r2SCAN predicts that a (01-12)-oriented rhombohedral PdAlO2 surface (R-3m) has an E_surf of 1.31 J/m^2.
r2SCAN+U gives tetragonal CrTiSbO6 (P4_2nm) a max. atomic moment of 2.43 μB, a μ_0M_s of 0.00 T and an energy advantage of parallel spin alignment over the best alternative arrangement of -3 meV per magnetic atom.
r2SCAN gives hexagonal LaPtGaH2 (P6_3/mmc) a bulk modulus B0 of 89 GPa.
r2SCAN gives orthorhombic Eu3Au (Pnma) a max. atomic moment of 6.96 μB, a μ_0M_s of 1.93 T, an absolute spin polarisation at the Fermi level of 53 % and an energy advantage of parallel spin alignment over the best alternative arrangement of 49 meV per magnetic atom.
r2SCAN predicts that tetragonal silver orthosilicate (Ag4SiO4) (P4_2/n) has a total magnetic moment per atom of 0.00 μB/atom.
HSE06 with spin-orbit coupling gives Ba2SrIn2O6 (I4/mmm) a calculated band gap Eg of 2.20 eV.
r2SCAN predicts that the (100) surface of B2 ScZn (Pm-3m) has an E_surf of 1.64 J/m^2.
HSE06 gives scheelite-type LuVO4 (I41/a) a total magnetic moment per atom of 0.00 μB/atom.
r2SCAN predicts that a (110)-oriented tetragonal Rb2ZnGeTe4 surface (I-42m) has an IP of 3.14 eV.
r2SCAN+rVV10 gives CaGe3S4 (Pm) a bulk modulus B0 of 46 GPa.
r2SCAN predicts that interstitial H in Mg15Al (P-6m2) has a binding energy Eb of one inserted H atom of -0.15 eV, an effective volume of one added hydrogen atom of 3.1 Å^3 and a total magnetic moment of the cell with one extra H atom relative to the pristine cell of 0.00 μB.
HSE06 predicts that tetragonal Ag2MgGeS4 (I-4) has a calculated smallest valence-to-conduction band separation at the same k-point of 2.42 eV and a calculated band gap with SOC of 2.42 eV.
RPBE gives a (0001)-oriented rhombohedral La2NF surface (R-3m) an O adsorption energy (RPBE) of -2.561 eV.
r2SCAN predicts that a (10-10)-oriented WC-type molybdenum monocarbide surface (remark: on the Mo side of (10−10), next to Mo) has a DFT-r2SCAN reaction barrier for CH4 dissociation starting from the free molecule and clean surface of 0.301 eV, a final-state energy for CH4 dissociation onto adjacent sites (r2SCAN) of -0.89 eV and a CH4 dissociation TS energy (r2SCAN) of 0.30 eV.
r2SCAN gives a (01-11)-oriented trigonal BaSr2MgSi2O8 surface (P-3m1) (remark: may be polar) an E_surf of 1.88 J/m^2.
r2SCAN gives a (001)-oriented orthorhombic RbGe3As3 surface (Pnma) a molecular H2 adsorption energy (DFT, r2SCAN) of -0.07 eV.
r2SCAN gives trigonal BiAlTeO6 (P-31c) (remark: no self-trapped carrier was found) a hole self-trapping energy of 0.00 eV.
r2SCAN with the RPA's correction predicts that a neutral Ga vacancy in GaO (Pbca) has a formation energy of a neutral Ga vacancy including the random phase approximation correction of 5.95 eV.
RPA, on RPBE's structures predicts that a (100)-oriented orthorhombic NbIr surface (Pmma) (sites: 1) has a RPA adsorption energy of H of -0.72 eV.
the RPA on formation and cohesion (on r2SCAN's orbitals) gives tetragonal In4SbTe3 (I4/mmm) a RPA formation energy of -0.30 eV atom⁻¹ and a RPA atomization energy per atom of 2.70 eV atom⁻¹.
the study of a defect (r2SCAN, against HSE06's band edges) gives Na_i in tetragonal Ag2InBSe4 (I-4) an energy of formation of the defect with the Fermi energy at the gap centre, in the growth limit that favours it of 1.92 eV and an interstitial E_f at EF = Eg/2 (elemental chemical potential) of -0.71 eV.
r2SCANh gives monoclinic Ga24TiSi7C8N24 (Cm) a total magnetic moment per atom of 0.00 μB/atom.
HSE06 with spin-orbit coupling where it matters, at 300 K gives Cu2ZnSnTeSe3 (P1) (carriers: holes) a m*_DOS,h (HSE06) of 0.49 mₑ.
r2SCAN gives a (104)-oriented triclinic Li6Nb2O7 surface (P-1) an E_surf of 0.89 J/m^2.